First-principles data

Formula & Space group & System & Functional & Result \\
\hline
Br3 I1 N4 Ti4 & P4mm, no. 99 & - & r²SCAN & net magnetic moment μ 0.00 μB/atom \\
Ag1 Co1 Ni1 O4 & P2/m, no. 10 & - & r²SCAN & density 5.85 g/cm³; E_compound − E_competing phases -7 meV per atom; cohesive energy (E_coh) 4.33 eV atom⁻¹ \\
C2 Li1 Si1 & I-4m2, no. 119 & gap: G0W0 & G0W0 from r2SCAN & calculated Eg^dir (G0W0, no excitonic effects) 3.31 eV \\
F1 La1 Sn1 & P4/nmm, no. 129 & (100) surface plane & r²SCAN & γ_surf 0.46 J/m2 \\
Si10 Ta2 W3 & Cccm, no. 66 & - & r2SCAN, with independent particles & thin-film extinction coefficient (k) at λ = 365 nm 2.67; film refractive index at 365 nm 4.35 \\
Ba3 Ir1 & Cmcm, no. 63 & - & rev-vdW-DF2 & formation energy -0.17 eV atom⁻¹ \\
Ge1 Os1 Sc1 & P-62m, no. 189 & - & Meep, on r2SCAN & wire-grid PER at 365 nm 45.6 dB; WGP transmittance at 365 nm 61 % \\
Sr2Se7O16 & P1 & - & GGA-PBEsol & density 3.88 g/cm³; E_compound − E_competing phases 32 meV per atom \\
Ga4 In1 Mg2 & I4/mmm, no. 139 & (100) surface plane & r²SCAN & γ_surf 0.78 J/m2 \\
orthorhombic Ti3Sn & - & (221) surface plane & r²SCAN & work function 4.03 eV \\
Zn5Ga12O2N14 & Pm & - & r²SCAN & mean free path above which phonons carry half of the heat at 300 K (Boltzmann transport, r²SCAN) 144.1 nm; relative weight of four-phonon processes in the scattering of heat-conducting phonons at 300 K (r2SCAN Boltzmann transport) 6.8 % \\
Hf1 Mo1 Nb4 & Pmma, no. 51 & - & r²SCAN & formation energy -0.01 eV atom⁻¹ \\